Simulation summary

compound; symmetry; system; functional; result
monoclinic Hf2Ti4NiSb; Pm; -; SG4; mean atomic volume 17.2 Å³ per atom
hexagonal TaCo5; P-62m; on the lattice of TaCu5; r2SCAN; magnetic moment 1.18 μ_B/atom
trigonal Ir7Ni2; P-31m; on the lattice of Co7Ni2; r2SCAN; "elastic constant C33 1594 GPa; elastic constant C44 323.3 GPa; Poisson's ratio (Voigt–Reuss–Hill average) 0.319; speed of sound (longitudinal, polycrystalline) 7.666 km/s; transverse acoustic velocity vT in polycrystalline form 3.953 km/s; elastic-constant Debye temperature TD 598.5 K"
tetragonal LiCuBi2O2S2; P-4m2; -; rev-vdW-DF2; "minimum optical phonon frequency ω_min at the Γ point (imaginary modes negative) 52.73 cm-1; strong-absorption edge at α = 10 × 10⁴ cm⁻¹ 2.066 eV; reflectance at 589 nm 37.34 %; refractive index at 589 nm 4.064; k (589 nm) 0.549; refractive index at 193 nm 1.803"